| Compound | Case | Method | Remark | Result |
|---|---|---|---|---|
| a-InGaZnO4 at a low density of 5.53 g/cm³ | Zn atom (bonded to 4 O; 3.48 Å from the defect) at an O vacancy holding two H (charge 0; as two H on metals; the missing O was bonded to 2 In, 1 Ga and 1 Zn; nearest metals Ga at 1.7 Å, Zn at 2.1 Å, In at 2.5 Å, In at 2.8 Å and Ga at 2.9 Å) | r²SCAN | such values missed their lab check; a learned potential made the glass | C_Q (e²qQ/h) of ⁶⁷Zn 23.7 MHz; η (EFG) 0.58 |
| amorphous In-Ga-Zn oxide (In:Ga:Zn = 1:3:6) | Zn atom (bonded to 4 O; 3.68 Å from the defect) at interstitial H (charge -1; as H on metal; nearest metals Zn at 1.6 Å, Zn at 1.7 Å, Zn at 2.7 Å, Zn at 3.0 Å and Zn at 3.0 Å) | r²SCAN | such values missed their lab check; a learned potential made the glass; usually not the lowest form at this charge | C_Q (e²qQ/h) of ⁶⁷Zn 21.1 MHz; η (EFG) 0.56 |
| amorphous indium gallium zinc oxide with an atomic ratio of In:Ga:Zn = 1:1:4 | Zn atom (bonded to 4 O; 3.81 Å from the defect) at interstitial H (charge -1; as H on metal; nearest metals Ga at 1.6 Å, In at 2.2 Å, Zn at 2.5 Å, In at 3.4 Å and Ga at 3.5 Å) | r²SCAN | such values missed their lab check; a learned potential made the glass; usually not the lowest form at this charge; includes a lasting rearrangement of the glass | C_Q (e²qQ/h) of ⁶⁷Zn 14.3 MHz; η (EFG) 0.58 |
| amorphous In-Ga-Zn oxide (In:Ga:Zn = 3:1:2) | Zn atom (bonded to 4 O; 3.19 Å from the defect) at an O vacancy (charge +2; the missing O was bonded to 1 In and 2 Zn; nearest metals Zn at 2.2 Å, In at 2.6 Å, Zn at 2.9 Å, Zn at 3.2 Å and In at 3.2 Å) | HSE06 on r²SCAN geometries | such values missed their lab check; a learned potential made the glass | C_Q (e²qQ/h) of ⁶⁷Zn 29.5 MHz |
| amorphous indium gallium zinc oxide with an atomic ratio of In:Ga:Zn = 2:1:3 | Zn atom (bonded to 4 O; 3.93 Å from the defect) at an O vacancy (charge +2; the missing O was bonded to 1 In, 1 Ga and 2 Zn; nearest metals Zn at 2.1 Å, Zn at 2.2 Å, In at 2.4 Å, Ga at 2.5 Å and In at 3.0 Å) | LAK on r²SCAN geometries | such values missed their lab check; a learned potential made the glass; the sign means little, as η is near 1 | C_Q (e²qQ/h) of ⁶⁷Zn -8.8 MHz |
| amorphous gallium zinc oxide with an atomic Ga:Zn ratio of 5:1 | Zn atom (bonded to 4 O at 1.91 to 2.04 Å), non-defective cell, melt-quench realization 1 | LAK on r²SCAN geometries | such values missed their lab check; a learned potential made the glass | C_Q (e²qQ/h) of ⁶⁷Zn 16.7 MHz |
| amorphous In-Ga-Zn oxide (In:Ga:Zn = 3:1:1) | Zn atom (bonded to 4 O at 1.95 to 2.15 Å), defect-free, quenched sample 4 | r²SCAN | such values missed their lab check; a learned potential made the glass | C_Q (e²qQ/h) of ⁶⁷Zn 26.8 MHz; η (EFG) 0.55 |
| amorphous indium zinc oxide with an atomic In:Zn ratio of 1:3 | Zn atom (bonded to 4 O at 1.95 to 2.03 Å), non-defective cell, melt-quench realization 4 | r²SCAN | such values missed their lab check; a learned potential made the glass | C_Q (e²qQ/h) of ⁶⁷Zn 24.1 MHz; η (EFG) 0.66 |